formula; symmetry; theory; remark; ΔH_f [eV atom⁻¹]
AlY3O; Pm-3m, no. 221; WC; -; -1.50
Cd4S3Te; Cm; rVV10; doubtful: it includes the strain energy of another functional's geometry; -0.59
Nb3HfP2; I4mm, no. 107; r2SCAN+SOC; -; -0.87
ordered In0.75Ga0.25P; P-43m, no. 215; PET-MAD-S 1.6 (machine-learned potential); -; -0.39
Au8WNb; Cmmm, no. 65; HSE06 hybrid DFT; -; 0.08
TlLa2MgN; P4/mmm, no. 123; r2SCAN-L; -; -0.79
Sc2Y2SeS3; Pm, no. 6; GGA-PBEsol; -; -1.96
Al4Ga3InP8; R3m, no. 160; r2SCAN meta-GGA; -; -0.60
Ge2Si5C; Pmm2, no. 25; SOGGA; -; 0.18
AlGa2InSb4; I-4, no. 82; GGA-PBEsol; -; -0.10
PbPdS4; C2/m, no. 12; r2SCAN+D3(BJ); -; -0.25
ZrAgAl; I4mm; DFT-LDA; -; -0.33
TlGeP; P3m1, no. 156; r2SCAN+SOC; -; 0.11
TaScCa2O6; I4/m, no. 87; AM05; -; -3.29
C2F4S2; P21/c; rVV10; -; -0.97
PdTiSi; P-6m2, no. 187; PET-OMAD-S (machine-learned potential); -; -0.79
LiMgCa; I4mm, no. 107; HSE06 hybrid DFT; -; -0.05
HfAl2Si; Cmcm; r2SCAN meta-GGA; -; -0.35
ordered In0.6Ga0.4P; I-4m2, no. 119; WC; doubtful: it includes the strain energy of another functional's geometry; -0.25
CuTa; P4/nmm, no. 129; MS-PBEl; -; 0.14
TaNO; I41md, no. 109; r2SCAN+rVV10; -; -2.14
GaAl7C2O8; Cm, no. 8; r2SCAN+D4; doubtful: it includes the strain energy of another functional's geometry; -2.42
Ga5P3AsSb; R3m; DFT-LDA; doubtful: it includes the strain energy of another functional's geometry; -0.28
NbNaK2O4; I-4, no. 82; MACE-MPA-0 (machine-learned potential); -; -2.29
Ca2HfSnO6; C2/m; r2SCAN meta-GGA; -; -3.06
AlRe6Ge; Pm-3, no. 200; GGA-PBEsol; -; 0.26
Cd4AsPAt2; I-4, no. 82; GGA-PBEsol; -; -0.26
Ba3SiO; Imma; PBEsol+D3(BJ); doubtful: it includes the strain energy of another functional's geometry; -1.31
AuPd2V; P4/mmm, no. 123; rev-vdW-DF2; -; -0.22
Hf2TiAg; P4/mmm; PET-MAD-S 1.6 (machine-learned potential); -; -0.01
SnZnRh; F-43m, no. 216; TPSS; -; -0.28
CuV2ZrN; P4/mmm, no. 123; r2SCAN meta-GGA; -; -0.62